Calculated properties

formula & space group & case & method & remark & result \\
\hline
stepped (000$\bar{1}$) surface of 4H-SiC (bilayer step height), all other surface sites capped by H & - & reaction SiHCl3(g) → SiCl3* + H* (dissociative adsorption; SiCl3 goes to the C atom and H to the Si atom) at an atom of a step's edge and a top atom bonded to it (bare Si and bare C), cell cross-section 2.62 nm² parallel to the surface & transition-state theory on HSE06-D3(BJ)//r2SCAN+rVV10 & r2SCAN+rVV10 missed its lab check on barriers & decadic logarithm of the rate per available site in 1/s, from the gas phase over the barrier, at 1 Torr and 1100 °C 2.9; decadic logarithm of the rate per available site in 1/s, from the gas phase over the barrier, at 1 Torr and 1350 °C 2.8; decadic logarithm of the rate per available site in 1/s, from the gas phase over the barrier, at 1 Torr and 1600 °C 2.7; lg(k/s⁻¹), adsorbed state → TS, at 1100 °C 11.4; lg(k/s⁻¹), adsorbed state → TS, at 1350 °C 11.5; lg(k/s⁻¹), adsorbed state → TS, at 1600 °C 11.6 \\
adlayer of NO on the Si-terminated (110) surface of Mo$_{3}$Si & - & 1.35 nm² of surface per periodic cell & RPBE//rev-vdW-DF2 & not checked against measurements; the surface itself rearranges & average E$_{ads}$ at 11.8 adsorbates/nm², negative for exothermic adsorption -1.21 eV; average E$_{ads}$ at 13.3 adsorbates/nm², negative for exothermic adsorption -0.98 eV; average E$_{ads}$ at 14.0 adsorbates/nm², negative for exothermic adsorption -0.90 eV \\
amorphous In-Ga-Zn oxide (In:Ga:Zn = 2:3:1) & - & In atom (neighbours O at 2.04, 2.16, 2.24, 2.28 and 2.39 Å; nearest metal Zn at 3.24 Å; 3.01 Å from the defect) at interstitial H (charge +1; as a hydroxyl; nearest metals Ga at 2.6 Å, In at 2.6 Å, Ga at 2.7 Å, In at 2.8 Å and In at 3.0 Å) & LAK ΔSCF on r2SCAN geometries & not checked against measurements; a learned potential made the glass; without the cell's charged background, about 0.2 eV higher per unit of positive charge & XPS chemical shift ΔE$_{b}$ of the In 3d level relative to its mean in the defect-free film 0.70 eV \\
(0001) surface of β-Si$_{3}$N$_{4}$ bearing 6.0 NH$_{2}$ and 6.0 NH per square nanometer & - & band of the antisymmetric Si-H stretch of SiH2 bonded to I and N (one mode per cell) at the reacting site after the step N-H* + SiH2I2 → N-SiH2I* + HI, cell covering 1.5 square nanometres & rev-vdW-DF2 & such values missed their lab check in r2SCAN+rVV10; the product may have lower forms & harmonic vibrational frequency 2170 1/cm \\
dissociation of CHNH$_{2}$* into CHNH* and H* on the Si-terminated HfSi(210) surface (lattice parameters b < c < a) & - & - & r2SCAN+rVV10//rev-vdW-DF2 & not checked against measurements & reaction energy with each species adsorbed separately 0.29 eV \\
cubic Cu (copper) & #225 & freestanding 1.45-nm-thick (111)-oriented thin film, number of atomic layers: 7, T: 300 K, transport axis: [1$\bar{2}$1] & r2SCAN & not checked against measurements & ballistic conductance per unit width for a Fermi level shift of -0.2 eV 20.3 G₀/nm; ballistic conductance per unit width for a Fermi level shift of -0.1 eV 20.7 G₀/nm; ballistic conductance per unit width for a Fermi level shift of +0.1 eV 21.1 G₀/nm; ballistic conductance per unit width for a Fermi level shift of +0.2 eV 21.0 G₀/nm \\
interstitial O in amorphous Ga2O3 & - & at a site where it rests at charge 0 as a peroxide ion, with O bonded to Ga at 1.88 Å, Ga at 2.08 Å, and O bonded to Ga at 1.88 Å, Ga at 2.01 Å, Fermi level at the conduction band minimum, against ½O2 & HSE06 & a learned potential made the glass; not checked against measurements, and a related check on crystals missed; a single hole may be bound too weakly; one site in one model; a lower form of another sort isn't counted & formation energy at charge -1 -0.32 eV \\
breaking of the Si-Ge bond in a cluster model of SiGe, Si(GeH$_{3}$)$_{3}$-GeH$_{3}$, on reaction with HF$_{2}$⁻ in the aqueous phase & - & 3 added explicit waters, c(etchant) = 1 mol/L, along the associative path & r2SCAN-D4/SMD//B3LYP-D4 & this method missed its lab check; the change with temperature is unreliable; ωB97M-V's barriers for Ge and SiGe are far above those from measured etch rates & log10 of the reaction rate per bond in 1/s from the Eyring equation at 80 °C with 1 M etchant -4.0 \\